Simulation summary

When La2SiO4(CO3) [#2] (at 600 kelvin) is calculated with r²SCAN, the median free path ℓ of the phonons that carry heat is 4.5 nm, the median vg of heat-carrying phonons is 2.5 km s⁻¹ and the median lifetime of heat-carrying phonons is 1.7 ps.
When Ca2ZnAsN [P21/m] (at 300 K) is calculated with r²SCAN, the median free path ℓ of the phonons that carry heat is 43 nm, the median vg of heat-carrying phonons is 2.9 km s⁻¹ and the median lifetime of heat-carrying phonons is 14 ps.
We ran r²SCAN+rVV10 on defect chalcopyrite ZnGa2Te4 [I-4] (at 600 K) and found that its median free path ℓ of the phonons that carry heat is 44 nm, its median vg of heat-carrying phonons is 1.7 km s⁻¹ and its median lifetime of heat-carrying phonons is 21 ps.
When DyPdBi [#216] (at 600 kelvin) is calculated with r²SCAN, the median free path ℓ of the phonons that carry heat is 17 nm, the median vg of heat-carrying phonons is 1.9 km s⁻¹ and the median lifetime of heat-carrying phonons is 6.4 ps.
When alpha-MnO2 (at 300 kelvin) is calculated with r²SCAN+U, the median free path ℓ of the phonons that carry heat is 140 nm, the median vg of heat-carrying phonons is 4.5 km s⁻¹ and the median lifetime of heat-carrying phonons is 27 ps.
We ran r²SCAN+U on MgNiF5 [#14] (at 600 kelvin) and found that its median free path ℓ of the phonons that carry heat is 9.4 nm, its median vg of heat-carrying phonons is 3.0 km s⁻¹ and its median lifetime of heat-carrying phonons is 2.6 ps.
When Sr3US6 [#167] (at 600 kelvin) is calculated with r²SCAN+rVV10, the median free path ℓ of the phonons that carry heat is 11 nm, the median vg of heat-carrying phonons is 2.0 km s⁻¹ and the median lifetime of heat-carrying phonons is 3.9 ps.
We ran r²SCAN+U on Ba2Co(AsO4)2 [#2] (at 600 kelvin) and found that its median free path ℓ of the phonons that carry heat is 9.1 nm, its median vg of heat-carrying phonons is 2.2 km s⁻¹ and its median lifetime of heat-carrying phonons is 3.4 ps.
We ran r²SCAN on CrB-type YGe (at 600 kelvin) and found that its median free path ℓ of the phonons that carry heat is 15 nm, its median vg of heat-carrying phonons is 2.5 km s⁻¹ and its median lifetime of heat-carrying phonons is 5.9 ps.
We ran r²SCAN on perovskite LaErO3 (at 300 kelvin) and found that its median free path ℓ of the phonons that carry heat is 27 nm, its median vg of heat-carrying phonons is 2.7 km s⁻¹ and its median lifetime of heat-carrying phonons is 7.8 ps.
We ran r²SCAN+U on Ruddlesden-Popper Sr3Fe2O6 [I4/mmm] (at 300 K) and found that its median free path ℓ of the phonons that carry heat is 23 nm, its median vg of heat-carrying phonons is 3.3 km s⁻¹ and its median lifetime of heat-carrying phonons is 6.2 ps.
We ran r²SCAN+rVV10 on LaBi3S6 [#11] (at 300 kelvin) and found that its median free path ℓ of the phonons that carry heat is 16 nm, its median vg of heat-carrying phonons is 1.5 km s⁻¹ and its median lifetime of heat-carrying phonons is 11 ps.